Compound & Symmetry & Case & Method & Result \\
\hline
fluorite titania & - & - & PET-OMat-S (machine-learned potential) & lowest Γ-point phonon frequency excluding acoustic modes (imaginary reported as negative) -48.48 cm⁻¹ \\
Li$_{4}$Sr & P6$_{3}$/mmc, no. 194 & -1.2% uniaxial strain along [0001] & PET-OMat-S (machine-learned potential) & volume per atom 27.1 Å³ per atom \\
PbMnO$_{3}$ (lead manganite) & P6$_{3}$/mmc, no. 194 & - & PBEsol+U & maximum site-projected spin moment 3.059 Bohr magnetons \\
Pb$_{3}$Ti$_{2}$O$_{7}$ & I4/mmm, no. 139 & - & MACE-MPA-0 (machine-learned potential) & lowest Γ-point phonon frequency excluding acoustic modes (imaginary reported as negative) -138.9 cm⁻¹ \\